First-principles data

Within PET-OMat-S (machine-learned potential), MnFeGaAs in P2<sub>1</sub>, no. 4 (+2.25% biaxial strain parallel to (010)) is found to have an energy relative to the unstrained cell of 8.405 meV/atom and a mean in-plane stress, positive in tension of 4.418 GPa.
tetragonal SrTiO<sub>3</sub> in I4/mcm, no. 140 (-2% biaxial strain parallel to (001)) was studied in rigid-ion Morse (force field) (remark: doubtful), where its energy relative to the unstrained cell equals 8.261 meV/atom and its mean in-plane stress, positive in tension equals -5.673 GPa.
Mg2ZnO3 in P-3m1 (-1.2% biaxial strain in the (0001) plane) was studied in PBEsol, where its energy relative to the unstrained cell equals 3.226 meV/atom and its mean in-plane stress, positive in tension equals -4.622 GPa.
Within PBE, Rb<sub>4</sub>SeS<sub>4</sub> in P-43m, no. 215 (sheared by +4.5% between the [110] and [001] axes) is found to have an energy relative to the unstrained cell of 1.116 meV/atom and a shear stress of 0.222 GPa.
Within PET-MAD-S 1.6 (machine-learned potential), Ru9Pt in P-6m2 (-1.5% biaxial strain in the (10-10) plane, other dimensions held) is found to have an energy relative to the unstrained cell of 12.93 meV/atom and a mean in-plane stress, positive in tension of -10.49 GPa.
monoclinic GaVC2 in Cm (biaxially strained by +4.5% in the (001) plane, cell otherwise fixed) was studied in PBEsol, where its energy relative to the unstrained cell equals 53.38 meV/atom and its mean in-plane stress, positive in tension equals 14.67 GPa.
Bi<sub>4</sub>Sb<sub>2</sub>Te<sub>9</sub> in C2/m, no. 12 (+4.5% biaxial strain parallel to (001)) was studied in PET-OMat-S+D3(BJ) (machine-learned potential), where its energy relative to the unstrained cell equals 19.33 meV/atom and its mean in-plane stress, positive in tension equals 1.912 GPa.
Cr<sub>4</sub>ZrMo<sub>3</sub>N<sub>8</sub> in Cm, no. 8 (uniaxial strain ∥ [010]: -2.4%) was studied in PET-OMat-S (machine-learned potential), where its energy relative to the unstrained cell equals 6.132 meV/atom and its uniaxial stress, positive in tension equals -8.815 GPa.
Hf<sub>5</sub>Nb<sub>3</sub>C<sub>8</sub> in P4/mmm, no. 123 (-0.75% biaxial strain parallel to (100)) was studied in PET-MAD-S 1.6 (machine-learned potential), where its energy relative to the unstrained cell equals 2.176 meV/atom and its mean in-plane stress, positive in tension equals -3.940 GPa.
Within PBE, ZnHgS<sub>2</sub> in P-4m2, no. 115 (uniaxial strain ∥ [100]: -0.75%) is found to have an energy relative to the unstrained cell of 0.163 meV/atom and a uniaxial stress, positive in tension of -0.361 GPa.
Au<sub>2</sub>CuSn<sub>3</sub> in P-3m1, no. 164 (uniaxial strain ∥ [1-100]: +1%) was studied in PET-OMat-S (machine-learned potential), where its energy relative to the unstrained cell equals 0.422 meV/atom and its uniaxial stress, positive in tension equals 0.612 GPa.
Within MACE-MPA-0 (machine-learned potential), NbP in I41md (+2% biaxial strain in the (001) plane) is found to have an energy relative to the unstrained cell of 14.47 meV/atom and a mean in-plane stress, positive in tension of 7.160 GPa.
Within r²SCAN, Si<sub>3</sub>C<sub>2</sub>Ge in Imm2, no. 44 (-2% biaxial strain parallel to (001)) (remark: doubtful) is found to have an energy relative to the unstrained cell of 9.906 meV/atom.
B20 NiSi ((001) in-plane biaxial strain of +2%, no out-of-plane cell relaxation) was studied in PET-OMat-S (machine-learned potential), where its energy relative to the unstrained cell equals 10.12 meV/atom and its mean in-plane stress, positive in tension equals 6.771 GPa.
A two-dimensional structure of WMo<sub>2</sub>S<sub>4</sub>TeSe (strained +3% along both in-plane axes) was studied in PBEsol, where its energy relative to the unstrained cell equals 24.15 meV/atom and its mean in-plane stress, positive in tension equals 4.195 N/m.
Within PBE+D3(BJ), W<sub>2</sub>SSe<sub>3</sub> in P2/m, no. 10 (+2% biaxial strain parallel to (001)) is found to have an energy relative to the unstrained cell of 11.20 meV/atom and a mean in-plane stress, positive in tension of 4.595 GPa.
InAlP2 in P-4m2 (+1.6% biaxial strain in the (001) plane, other dimensions held) was studied in LDA, where its energy relative to the unstrained cell equals 6.226 meV/atom and its mean in-plane stress, positive in tension equals 2.703 GPa.
Within PBE, galena (PbS) in Fm-3m (+0.75% biaxial strain in the (001) plane) is found to have an energy relative to the unstrained cell of 1.106 meV/atom and a mean in-plane stress, positive in tension of 0.983 GPa.
Within PET-MAD-S 1.6 (machine-learned potential), Ti<sub>3</sub>AlC<sub>2</sub> MAX phase (uniaxially strained by +3% along [0001], zero transverse strain) is found to have an energy relative to the unstrained cell of 10.52 meV/atom and a uniaxial stress, positive in tension of 8.507 GPa.
FePt<sub>2</sub>Ni<sub>5</sub> in P4/mmm, no. 123 (-1.5% biaxial strain parallel to (001)) was studied in EAM (force field), where its energy relative to the unstrained cell equals 3.005 meV/atom and its mean in-plane stress, positive in tension equals -2.887 GPa.
A sheet of WPI (-1.5% biaxial strain in its plane) was studied in PBE, where its energy relative to the unstrained cell equals 5.304 meV/atom and its mean in-plane stress, positive in tension equals -1.703 N/m.
2H-WSe<sub>2</sub> ((0001) in-plane biaxial strain of +1.6%, no out-of-plane cell relaxation) was studied in GFN1-xTB (tight binding), where its energy relative to the unstrained cell equals 6.036 meV/atom and its mean in-plane stress, positive in tension equals 3.088 GPa.
Within PBEsol, Sr<sub>2</sub>HfTiO<sub>6</sub> in Fm-3m, no. 225 (-1% biaxial strain parallel to (001)) is found to have an energy relative to the unstrained cell of 3.448 meV/atom and a mean in-plane stress, positive in tension of -4.206 GPa.
Within PET-OMat-S (machine-learned potential), fluorite-type CoSi<sub>2</sub> in Fm-3m, no. 225 (uniaxial strain ∥ [111]: +2%) is found to have an energy relative to the unstrained cell of 2.937 meV/atom and a uniaxial stress, positive in tension of 3.340 GPa.
Within r²SCAN, Al2NP in P3m1 (-2% biaxial strain in the (0001) plane) is found to have an energy relative to the unstrained cell of 10.19 meV/atom and a mean in-plane stress, positive in tension of -5.551 GPa.
α-quartz SiO<sub>2</sub> (-1% biaxial strain parallel to (0001)) was studied in non-SCC DFTB (tight binding), where its energy relative to the unstrained cell equals 0.595 meV/atom and its mean in-plane stress, positive in tension equals -0.797 GPa.
Within CHGNet 0.3.0 (machine-learned potential), BaMnSb2 in I4/mmm (+2.4% biaxial strain in the (100) plane, other dimensions held) is found to have an energy relative to the unstrained cell of 4.832 meV/atom and a mean in-plane stress, positive in tension of 1.050 GPa.
Within MACE-MPA-0+D3(BJ) (machine-learned potential), W3MoSe8 in P-6m2 (-3% biaxial strain in the (0001) plane, other dimensions held) is found to have an energy relative to the unstrained cell of 28.32 meV/atom and a mean in-plane stress, positive in tension of -7.881 GPa.
Within SevenNet-0 (machine-learned potential), monoclinic ZrMo<sub>2</sub>O<sub>8</sub> in C2/c, no. 15 (uniaxially strained by +2% along [100], zero transverse strain) is found to have an energy relative to the unstrained cell of 2.595 meV/atom and a uniaxial stress, positive in tension of 2.987 GPa.
Nb<sub>5</sub>Al<sub>2</sub>C<sub>3</sub> in R-3m, no. 166 ((0001) in-plane biaxial strain of +2.25%, no out-of-plane cell relaxation) was studied in PET-OMAD-S (machine-learned potential), where its energy relative to the unstrained cell equals 15.68 meV/atom and its mean in-plane stress, positive in tension equals 7.792 GPa.
Within MACE-MPA-0+D3(BJ) (machine-learned potential), Sn<sub>5</sub>O<sub>6</sub> in P2<sub>1</sub>/c, no. 14 (uniaxial strain ∥ [001]: +1%) is found to have an energy relative to the unstrained cell of 0.340 meV/atom and a uniaxial stress, positive in tension of 0.624 GPa.
Te in Pm-3m (-3.6% biaxial strain in the (001) plane) was studied in r2SCAN+D3(BJ) (remark: doubtful: it includes the strain energy of another functional's geometry), where its energy relative to the unstrained cell equals 11.81 meV/atom.